reaction Ir(C2H4)2(Cp)* + O* → Ir(cyclo[CCHCHCHCH])(C2H4)2* + OH* on Ir(211)
functional: optB88-vdW//rev-vdW-DF2
remark: the same calculation in rev-vdW-DF2 missed its lab check; an adsorbate's ring lies on the surface, and has nearly left its metal; the barrier may be too low, as DFT didn't follow the whole path; the barrier may be far too high, as the path may not begin at the reactant's lowest pose
activation barrier from the separately adsorbed reactants: 2.05 eV

Langmuir–Hinshelwood step cyclo[CCCHCHCHCH](a) + O(a) → cyclo[CCCCHCHCH](a) + OH(a) over Rh(100)
functional: rev-vdW-DF2
remark: this method missed its lab check
activation barrier from the separately adsorbed reactants: 1.21 eV

NH₃* + F* -> NH₂* + HF* step on the Si-terminated Mo₅Si₃(110) slab
functional: r2SCAN+rVV10//rev-vdW-DF2
remark: the same calculation in rev-vdW-DF2 missed its lab check; a lower minimum lies just before the saddle
activation barrier from the separately adsorbed reactants: 1.26 eV

the reaction Zr(CH3CH(CH2)CH3)I3* + H* → ZrI3* + CH3CH(CH3)CH3* on Al-terminated D023-ZrAl3(110)
functional: optB88-vdW//rev-vdW-DF2
remark: the same calculation in rev-vdW-DF2 missed its lab check
activation barrier from the separately adsorbed reactants: 0.70 eV

the reaction Hf(NH2)Cl* + H* → Hf(NH2)* + HCl* on Hf/N-terminated HfN(100)
functional: RPBE//rev-vdW-DF2
remark: the saddle is only one stage's, and another may be higher; freeing the products takes more than this barrier; DFT didn't follow the whole path; a reactant or product has no intact minimum
activation barrier from the separately adsorbed reactants: 3.52 eV

the reaction Ru(EtCp)(dmpd)* + H* → Ru(dmpd)* + EtCpH* on Ru(10-11), EtCpH: 1-ethylcyclopentadiene, dmpd: 2,4-dimethylpentadienyl
functional: RPBE//rev-vdW-DF2
remark: the path may rise further; only an estimate, as no saddle converged
activation barrier from the separately adsorbed reactants: 1.74 eV

reaction step from Al(CH₃)₃* and MoF₆* to Al(CH₃)₃F* and MoF₅* on the Mo(111) facet
functional: optB88-vdW//rev-vdW-DF2
remark: the same calculation in rev-vdW-DF2 missed its lab check; the path may rise further; a lower minimum lies just before the saddle; only an estimate, as no saddle converged; further bonds break past the saddle
activation barrier from the separately adsorbed reactants: 0.11 eV